First-principles data

Q: What does DFT-r2SCAN give for the (100) surface of HfZrMnRh (P4mm) (ending in half a plane of HfZr over MnRh)?
A: The surface energy γ is 2.80 J/m2.

Q: What does r²SCAN+rVV10 give for the (010) surface of PbS (lead sulfide) (No. 63) (top layer Pb, then S)?
A: The surface energy γ is 0.25 J/m2.

Task: estimate the r²SCAN+rVV10 result for the (110) surface of Rb2Se3 (Cmc21) (ending in Rb over Se and Se).
Answer: surface energy γ 0.27 J/m2

Task: estimate the DFT-r2SCAN result for the (103) surface of Hg-1212 (Hg1212) (top layer half a plane of CaHg, then CuO).
Answer: surface energy γ 0.94 J/m2

Q: What does r²SCAN+rVV10 give for the ZrSnS3 (001) surface (No. 62) (top layer S, then Sn)?
A: The surface energy γ is 0.23 J/m2.

Q: What does DFT-r2SCAN give for the Ag5Pb2O6 (0001) surface (No. 162) (top layer half a plane of Pb, then 3 O)?
A: The surface energy γ is 1.02 J/m2.

Task: estimate the DFT-r2SCAN result for the (101) surface of SmCuP2 (I4/mmm) (ending in half a plane of P over P and Cu).
Answer: surface energy γ 1.22 J/m2

Task: estimate the DFT-r2SCAN result for the KNa2P3O9 (010) surface (No. 2) (top layer half a plane of O, then K, half a plane of O and P).
Answer: surface energy γ 0.28 J/m2

Q: What does DFT-r2SCAN give for the inverse spinel copper(II) gallate (100) surface (No. 74) (top layer half a plane of CuO2, then Ga2O2)?
A: The surface energy γ is 1.21 J/m2.

Task: estimate the r²SCAN+rVV10 result for the Bi2AlSe2BrCl4 (001) surface (No. 2) (top layer half a plane of Cl, then Al, 2 Cl, half a plane of Cl and Se).
Answer: surface energy γ 0.24 J/m2

Q: What does DFT-r2SCAN give for the CdSiAsP (001) surface (No. 24) (top layer half a plane of As, then CdSi)?
A: The surface energy γ is 0.90 J/m2.

Task: estimate the DFT-r2SCAN result for the (001) surface of tetracalcium phosphate (Ca4O(PO4)2) (top layer half a plane of Ca2O6, then O).
Answer: surface energy γ 0.74 J/m2

Q: What does DFT-r2SCAN give for the Ba3Si2B6O16 (121) surface (No. 2) (top layer O, then O and SiB2O5)?
A: The surface energy γ is 0.81 J/m2.

Q: What does DFT-r2SCAN give for the BaCuN (100) surface (No. 15) (top layer half a plane of Cu, then Ba)?
A: The surface energy γ is 0.99 J/m2.

Task: estimate the DFT-r2SCAN result for the BaSrGa3 (010) surface (No. 63) (top layer Ba, then Ga).
Answer: surface energy γ 0.24 J/m2

Q: What does r²SCAN+rVV10 give for the C8H9CoNO6 (100) surface (No. 2) (top layer H (out of CH), then O, H, H, O, H, HN, O, CoH, C (out of CH) and HO)?
A: The surface energy γ is 0.29 J/m2.

Q: What does DFT-r2SCAN give for the ζ-niobium pentoxide (100) surface (top layer O, then Nb)?
A: The surface energy γ is 0.94 J/m2.

Task: estimate the DFT-r2SCAN result for the Na2BeGeO4 (001) surface (No. 14) (top layer O, then Be).
Answer: surface energy γ 0.49 J/m2

Q: What does DFT-r2SCAN give for the NiPt3 (10-10) surface (No. 194) (top layer 2 Pt, then NiPt)?
A: The surface energy γ is 1.60 J/m2.

Q: What does r²SCAN+rVV10 give for the (100) surface of Bi2O2Se (bismuth oxyselenide) (No. 15) (top layer Bi, then O)?
A: The surface energy γ is 0.37 J/m2.

Q: What does DFT-r2SCAN give for the (011) surface of KPO3NH3 (monopotassium phosphoramidate) (No. 14) (top layer O, then OH)?
A: The surface energy γ is 0.31 J/m2.

Q: What does DFT-r2SCAN give for the Ni3O4 (111) surface (No. 227) (top layer half a plane of Ni, then Ni and 4 O)?
A: The surface energy γ is 1.49 J/m2.

Q: What does DFT-r2SCAN give for the CaSn2O4 (011) surface (No. 74) (top layer half a plane of Ca, then Sn)?
A: The surface energy γ is 0.56 J/m2.

Q: What does r²SCAN+U+rVV10 give for the (0001) surface of Rb3W2Cl9 (P63/mmc) (ending in Rb over 3 Cl)?
A: The surface energy γ is 0.20 J/m2.